1. Zr12MnCoTe4 (space group P-62m, No. 189): SevenNet-0 (machine-learned potential) ΔHf -0.55 eV/atom
2. TiSiO4 (space group Cmmm): r²SCAN B0 269 GPa
3. YGaN2 (space group P4/mmm, No. 123): PET-OMat-S (machine-learned potential) (remark: without LO-TO splitting) ω_max(Γ) 530 cm^-1
4. BaSrTi2O6 (space group Fm-3m), +3% biaxial strain in the (001) plane, other dimensions held: LDA mean NN distance 2.148 Å, shortest Ti–neighbor distance in the first coordination shell 1.955 Å, d_max from Ti to its first coordination shell 2.013 Å
5. MgRuO3 (space group C2/c, No. 15): GGA-PBE density 4.904 g/cm³, mean NN distance 1.963 Å, lattice parameter a 9.976 Å, b 8.963 Å, unit-cell edge length c 5.290 Å, lattice angle β of the conventional cell 96.77 deg
6. ScGe2SbS5 (space group P3m1, No. 156), ε_biax = -1% in the (0001) plane: rev-vdW-DF2 me* 0.75 m0
7. Ti6GaPb (space group P-6m2): GGA-PBE elastic stiffness constant C44 34.09 GPa
8. Co2Au3In3 (space group P3m1, No. 156), uniaxial [0001] strain of -3%: rVV10 DOS near EF (about ±0.2 eV) 0.611 states/eV per atom, spin polarisation near the Fermi level -33.11 %, max. atomic spin moment ms 1.798 Bohr magnetons, σ_uniaxial (tensile > 0) -0.949 GPa